Simulation summary

Q: What does DFT (PBEsol) give for FePtPdCu [No. 216]?
A: The atomic volume is 13 Å^3/atom.

Q: What does sX-LDA give for SnGeO4 [Cmmm] (+1.2% biaxial strain in the (100) plane)?
A: The calculated band gap is 2.6 eV.

Task: estimate the DFT (PBEsol) result for PtMn7 [No. 187].
Answer: calculated band gap 0.0 eV

Task: estimate the DD-RSH-CAM result for C6Cl4Se6Ru2 [No. 12] (under 2 GPa pressure).
Answer: calculated minimum vertical band gap 2.757 eV

Q: What does PET-OMat-S (machine-learned potential) give for Ni6Cu2Sn4BiSb [No. 1] (remark: without LO-TO splitting)?
A: The highest-frequency Γ mode without LO–TO splitting is 253 cm-1.

Q: What does DFT (r2SCAN) give for PdAuSn [No. 216]?
A: The k at 589 nm is 2.915 and the k at 193 nm is 1.601.

Q: What does EAM (force field) give for Fe2Co3 [P3m1] (-2% uniaxial strain along [0001])?
A: The atomic volume is 11 Å^3/atom.

Q: What does r2SCAN+D3(BJ) give for C13H16Ru [No. 2] (under 2 GPa pressure)?
A: The frequency of the lowest Γ-point optical mode (negative values denote imaginary frequencies) is 50.96 cm-1.

Q: What does DFT (r2SCAN) give for SnSeO5 [C2/c] (at 3 GPa)?
A: The average electron effective mass is 0.45 m_0.

Task: estimate the DFT (r2SCAN) result for Ti2PtNiSi2 [No. 160] (+2.4% strain along [11-20], no Poisson relaxation).
Answer: E_onset (α = 10 μm⁻¹) 1.565 eV, reflectance at 589 nm 55.42 %, refractive index n (λ = 589 nm) 5.740, k at 589 nm 2.464, refractive index n (λ = 193 nm) 1.909 and k at 193 nm 2.492

Q: What does rev-vdW-DF2 give for V7Sn [No. 139]?
A: The formation energy from the elements is 0.0 eV/atom.

Q: What does hybrid DFT (HSE06) give for La2Ir4GaGe3 [No. 115]?
A: The calculated band gap is 0.0 eV.

Task: estimate the DFT (r2SCAN) result for Nb2TiO6 [C2/c].
Answer: average distance from the Ti site to its 4 nearest neighbors 1.959 Å

Q: What does DFT (PBEsol) give for PtI2Br [No. 15] (-2% (001) biaxial strain) (remark: doubtful: it relaxed to a cell whose proportions differ from the given one's by over 8%)?
A: The atomic volume is 30 Å^3/atom.

Task: estimate the DFT (r2SCAN) result for Sr2CrTaO6 [No. 127] (ferromagnetic (100) sheets with alternating magnetization).
Answer: atomic volume 12 Å^3/atom

Task: estimate the DFT (r2SCAN) result for BaCrSe3 [No. 221] (in the unit cell of BaMoSe3).
Answer: bulk modulus 54 GPa